compound & space group & case & method & remark & result \\
\hline
AcInPt$_2$ & Pnma, orthorhombic & - & r²SCAN & - & formation energy -1.0 eV/atom \\
Ag$_2$BaMnO$_8$V$_2$ & P$\bar{3}$, trigonal & - & r2SCAN+U & the magnetic order is undecided & largest atomic moment 4.18 μB; magnetisation 0.30 T; lead of parallel spins over the best other order 0.0 meV per magnetic atom \\
Ca$_7$F$_{16}$Mg(110) & Fm$\bar{3}$m, cubic & - & r²SCAN & - & surface energy 0.7 J/m2 \\
CuO$_4$Ru & Cmmm, orthorhombic & - & r²SCAN & - & volume 10 Å³/atom \\
Ag$_3$CdIn(10$\bar{2}$) & P2$_1$/m, monoclinic & - & r²SCAN & - & surface energy 0.8 J/m2 \\
O$_{32}$TaTi$_{15}$ & P$\bar{4}$m2, tetragonal & - & r2SCANh & - & formation energy -3.3 eV/atom \\
As$_8$Ge$_{16}$P$_{24}$PbZn$_{15}$(01$\bar{1}$) & P1, triclinic & - & r²SCAN & may be polar & surface energy 0.8 J/m2 \\
Ba$_6$O$_{18}$PtTi$_5$ & P3m1, trigonal & - & r2SCAN+rVV10 & - & formation energy -3.2 eV/atom \\
BeSe$_4$Zn$_3$ & I$\bar{4}$2m, tetragonal & - & the Wannier-Mott model (on r2SCAN's masses and permittivity) & by the Wannier-Mott model & calculated binding energy of the exciton that the optical gap counts 0.04 eV \\
Hf$_3$InN$_2$ & P6$_3$/mmc, hexagonal & neutral vacant In site, In-rich growth conditions & r²SCAN & - & formation energy 3.0 eV \\
AgAlNa$_2$P$_2$ & Cmce, orthorhombic & - & r2SCAN+rVV10 & - & calculated least direct gap 1.50 eV \\
ZnBe3Te4 & I-42m & - & HSE & - & formation energy -0.5 eV/atom \\
Mo$_4$V$_3$W$_4$(80$\bar{1}$) & C2/m, monoclinic & - & r²SCAN & - & work function 4.7 eV \\
Ca$_{26}$CuF$_{54}$ & Immm, orthorhombic & - & HSE & - & calculated band gap 5.0 eV \\
C$_4$ScTa$_3$ & Cmmm, orthorhombic & neutral vacant C site & r²SCAN & - & change of the net moment by a vacancy 0.00 μB \\
K$_2$O$_9$Si$_3$Ti & R3, rhombohedral & - & DD-r2SCANH & - & calculated band gap 7.5 eV \\
GdRhTe & F$\bar{4}$3m, cubic & - & r2SCAN+rVV10 & - & bulk modulus 108 GPa \\
As$_2$Se$_2$Te(010) & P2$_1$/c, monoclinic & - & r²SCAN & - & surface energy 0.1 J/m2 \\
FeLi$_2$Pd$_3$ & Cmmm, orthorhombic & - & r²SCAN & - & volume 13 Å³/atom \\
C$_3$GaV$_4$ & P6$_3$/mmc, hexagonal & - & DFT-LDA & - & shear modulus 185 GPa; Young's modulus 448 GPa \\
HfTiSb & I4/mmm & (112) surface & r²SCAN & on (112), O next to Hf, H to Hf and Ti & barrier to splitting adsorbed H2O in r2SCAN 0.36 eV; transition-state energy for splitting H2O in r2SCAN -0.525 eV \\
AsLi$_2$RbSe$_4$ & I$\bar{4}$2m, tetragonal & - & r2SCAN+rVV10 & - & net magnetic moment 0.0 μB/atom \\
Ce$_3$Ge$_7$Ni$_2$ & Cmmm, orthorhombic & - & r²SCAN & - & density 7.56 g/cm³; energy above competing phases 12 meV/atom; cohesive energy 4.71 eV/atom; states at Fermi level 0.39 per eV per atom \\
As$_4$CrFe(011) & P2/m, monoclinic & - & r²SCAN & - & adsorption energy of whole NH3 in r2SCAN -1.12 eV \\